First-principles data

At the ωB97M-V//ωB97X-D3(BJ) level, gas-phase SiH(NCO) fragmentation yielding SiH and NCO (remark: not checked against measurements) shows a BDE(0 K) of 4.75 eV.
At the r²SCAN-D4//ωB97X-D3(BJ) level, cleavage of the HfF(OH)–F bond in gas-phase HfF2(OH) (remark: not checked against measurements) shows a BDE(0 K) of 6.95 eV.
At the B2GP-PLYP-D3(BJ)//ωB97X-D3(BJ) level, the gas-phase dissociation NbCl4(SMe) → NbCl4 + SMe (remark: not checked against measurements) shows a BDE(0 K) of 2.30 eV.
At the r²SCAN-D4//ωB97X-D3(BJ) level, the gas-phase dissociation Hf(OMe)3(SMe) → Hf(OMe)2(SMe) + OCH3 (remark: not checked against measurements) shows a BDE(0 K) of 4.97 eV.
According to ωB97M-V//ωB97X-D3(BJ), cleavage of the Si(CF3)–Cl bond in gas-phase Si(CF3)Cl (remark: not checked against measurements) has a BDE(0 K) of 4.58 eV.
According to B2GP-PLYP-D3(BJ)//ωB97X-D3(BJ), the gas-phase dissociation TiCp(NMe2) → TiCp + NMe2 (remark: not checked against measurements; a ground state's spin is unsure) has a BDE(0 K) of 3.70 eV.
According to ωB97M-V//ωB97X-D3(BJ), the gas-phase dissociation MoCpMe(CO)3 → MoCp(CO)3 + CH3 (remark: not checked against measurements) has a BDE(0 K) of 1.93 eV.
At the B2GP-PLYP-D3(BJ)//ωB97X-D3(BJ) level, the gas-phase dissociation AsPhCl2 → AsCl2 + Ph (remark: not checked against measurements) shows a BDE(0 K) of 3.17 eV.
At the CCSD(T)//ωB97X-D3(BJ) level, cleavage of the YHCl–Cl bond in gas-phase YHCl2 (remark: not checked against measurements) shows a BDE(0 K) of 5.39 eV.
According to ωB97M-V//ωB97X-D3(BJ), the gas-phase dissociation Ir(chd) → Ir + chd (chd: 1,3-cyclohexadiene) (remark: not checked against measurements; unsure, as CCSD(T) disagrees; includes a large, rough spin-orbit shift) has a BDE(0 K) of 2.08 eV.
At the r²SCAN-D4//ωB97X-D3(BJ) level, the gas-phase dissociation IrCl3(OH) → IrCl2(OH) + Cl (remark: not checked against measurements; a ground state's spin is unsure) shows a BDE(0 K) of 2.87 eV.
At the B2GP-PLYP-D3(BJ)//ωB97X-D3(BJ) level, cleavage of the Ru(CO)–Cl bond in gas-phase RuCl(CO) (remark: not checked against measurements; a ground state's spin is unsure) shows a BDE(0 K) of 3.45 eV.
According to B2GP-PLYP-D3(BJ)//ωB97X-D3(BJ), the gas-phase dissociation SnH2Me2 → SnH2Me + CH3 (remark: not checked against measurements) has a BDE(0 K) of 2.90 eV.
At the ωB97M-V//ωB97X-D3(BJ) level, the gas-phase dissociation BEtCl → BCl + C2H5 (remark: not checked against measurements) shows a BDE(0 K) of 2.53 eV.
According to CCSD(T)//ωB97X-D3(BJ), the gas-phase dissociation ZnH(NMe2) → Zn(NMe2) + H (remark: not checked against measurements) has a BDE(0 K) of 3.52 eV.
According to B2GP-PLYP-D3(BJ)//ωB97X-D3(BJ), the gas-phase dissociation InMe(nBu) → In(nBu) + CH3 (remark: not checked against measurements) has a BDE(0 K) of 1.04 eV.
At the PBE0-D3(BJ)//ωB97X-D3(BJ) level, the gas-phase dissociation HNEt2 → CH3CHNHCH2CH3 + H (parent molecule: diethylamine) (remark: not checked against measurements) shows a BDE(0 K) of 3.68 eV.
At the CCSD(T)//ωB97X-D3(BJ) level, cleavage of the MoO2Br–Cl bond in gas-phase MoO2ClBr (remark: not checked against measurements; some of this molecule's thresholds have a large triples correction) shows a BDE(0 K) of 4.19 eV.
According to CCSD(T)//ωB97X-D3(BJ), the gas-phase dissociation InHI → InI + H (remark: not checked against measurements) has a BDE(0 K) of 0.82 eV.
At the ωB97M-V//ωB97X-D3(BJ) level, the gas-phase dissociation Mo(NtBu)F2 → Mo(NtBu)F + F (remark: not checked against measurements) shows a BDE(0 K) of 5.37 eV.
At the r²SCAN-D4//ωB97X-D3(BJ) level, the gas-phase dissociation ZrF2(NMe2) → ZrF2 + NMe2 (remark: not checked against measurements; a ground state's spin is unsure) shows a BDE(0 K) of 3.98 eV.
At the r²SCAN-D4//ωB97X-D3(BJ) level, cleavage of the GeHI2–I bond in gas-phase GeHI3 (remark: not checked against measurements) shows a BDE(0 K) of 2.43 eV.
At the CCSD(T)//ωB97X-D3(BJ) level, the gas-phase dissociation TiCl(OMe) → Ti(OMe) + Cl (remark: not checked against measurements; a ground state's spin is unsure) shows a BDE(0 K) of 5.45 eV.
According to B2GP-PLYP-D3(BJ)//ωB97X-D3(BJ), the gas-phase dissociation TiF4(PMe3) → TiF4 + PMe3 (remark: not checked against measurements) has a BDE(0 K) of 0.75 eV.